RuCuAl4 (space group #65), +1% (100) biaxial strain by DFT-LDA => electronic density of states near the Fermi level (within about 0.2 eV) 0.308 states/eV per atom, ΔE vs. the undeformed cell 1.918 meV atom⁻¹, ⟨σ_∥⟩ (tension positive) 2.348 GPa
CoPd (space group #156), +2.4% uniaxial deformation along [0001], cell otherwise fixed by DFT (PBE) => electronic density of states near the Fermi level (within about 0.2 eV) 1.073 states/eV per atom, spin polarisation in the vicinity of the Fermi level -68.65 %, maximum atom-resolved spin moment 2.058 Bohr magnetons, ΔE vs. the undeformed cell 6.970 meV atom⁻¹, stress along the uniaxial loading direction (positive for tension) 6.663 GPa [experiment: unstrained CoPd (phase not stated): ordered moment = 2 μB (for Co, neutron diffraction)]
CdHgTe2 (space group #123), -0.75% [001] uniaxial strain by DFT (PBE) => electronic density of states near the Fermi level (within about 0.2 eV) 0.450 states/eV per atom
Pb2SnNbO6 (space group #123) by DFT (PBE) => electronic density of states near the Fermi level (within about 0.2 eV) 0.342 states/eV per atom